Calculations on interstitial H in AlSb (F-43m) (charge +1, no free-carrier scattering) with PBEsol (partly with r²SCAN force constants) + T-matrix and Boltzmann transport (remark: the same calculation in r2SCAN missed its lab check on dopants that give free carriers; the defect's scattering is probably a little low; rough, as an atom is too loosely held to be harmonic) yield a critical defect density n_c for a 10% loss of lattice thermal conductivity (LTC) at 300 K of 9.4e+18 per cm³ and a critical defect density n_c for a 50% loss of lattice thermal conductivity (LTC) at 300 K of 1.7e+20 per cm³. With PBEsol (partly with r²SCAN force constants) + T-matrix and Boltzmann transport, we obtain for Re on Mg's site in MgO (Fm-3m) (charge +2, 3 unpaired electrons, no free-carrier scattering) (remark: the same calculation in r2SCAN missed its lab check on dopants that give free carriers; the defect's scattering is probably a little low; leaves out scattering by the defect's spin or reorientation) a critical defect density n_c for a 10% loss of lattice thermal conductivity (LTC) at 300 K of 1.6e+19 per cm³ and a critical defect density n_c for a 50% loss of lattice thermal conductivity (LTC) at 300 K of 2.3e+20 per cm³. With HSE06 (partly with r²SCAN force constants) + T-matrix and Boltzmann transport, we obtain for a W_i center in cubic BAs (F-43m) (charge-neutral) (remark: the same calculation in r2SCAN missed its lab check; from a small supercell, whose images affect the defect strongly) a critical defect density n_c for a 10% loss of lattice thermal conductivity (LTC) at 300 K of 1.8e+17 per cm³ and a critical defect density n_c for a 50% loss of lattice thermal conductivity (LTC) at 300 K of 1.8e+18 per cm³.